With PBEsol, we obtain for a (100) film of HfGe2BiO8 (about 10 Å thick, with Se for the outermost O) a mean distance to the nearest neighbour of 1.883 Å, a height between the outermost atoms of 11.23 Å and a distance from a replaced site to the nearest atom of the rest of the film of 2.325 Å. With r²SCAN, we obtain for Zr replacing Ta (Zr_Ta) in trirutile VTa2O6 (1/8 substitution) (remark: not the ground state) a lattice constant a of 4.762 Å, a lattice constant c of 9.173 Å, a mean distance from the doped site to its 6 nearest neighbours of 2.089 Å and a change in volume per atom of 0.273 %. Calculations on the (10-10) Fe3RuY2 surface in P6_3/mmc, no. 194 (13.1 Å thick layer) with HSE06 (remark: doubtful: it includes the strain energy of another functional's geometry) yield a surface energy of 1.1 J/m2. With PBEsol, we obtain for a neutral Co vacancy in CoPdSi4 in R-3m (24-atom cell) a density of states within about 0.4 eV of the Fermi level of 0.278 states/eV per atom. With PBEsol, we obtain for Cd7Al5Mn2 in C2, no. 5 a net magnetic moment of 0.2 μB/atom. With HSE12s, we obtain for neutral P on the Cu site (P_Cu) in CuCoSr2P2 in P-6m2, no. 187 (simulation box of 24 atoms) (remark: doubtful) a net spin moment of the cell of 7.639 μB. With r2SCAN+rVV10, we obtain for Ta replacing Cd (Ta_Cd) in wurtz-stannite CdCu2SiS4 (1/4 substitution) a net spin moment of the cell of 1 μB and a largest spin moment on one atom of 0.547 μB. Calculations on Fe4EuCaSi4 in Cmmm, no. 65 with r²SCAN (remark: doubtful: it relaxed to a cell whose proportions differ from the given one's by over 8%) yield a net magnetic moment of 1.5 μB/atom. With r2SCAN+rVV10, we obtain for a neutral W vacancy (V_W) (next to 8 W) in W5Nb3 in Im-3m, no. 229 (simulation box of 32 atoms) a density of states within about 0.4 eV of the Fermi level of 0.657 states/eV per atom. With r²SCAN, we obtain for AlCs2HF4 in P4/mmm, no. 123 a volume of 21 Å³/atom. Calculations on the (11-20) In2Zn2Mg2Sr surface in R-3m, no. 166 (11.5 Å thick layer) with r²SCAN (remark: doubtful) yield a density of states within about 0.2 eV of the Fermi level of 0.424 states/eV per atom. Calculations on the (100) surface of ScRh2Si in I4/mmm (4.1 Å film) with PBEsol yield a work function of 3.8 eV.